First-principles data

trigonal TiPBr in P3m1, trigonal, two-dimensional (2D) nanosheet, 1L nanosheet / r2SCAN+D3(BJ) / cleavage energy 0.38 J/m²
Sc2AlN3 in Immm / mBJ / hole mass (harmonic mean over directions) 0.449 m_e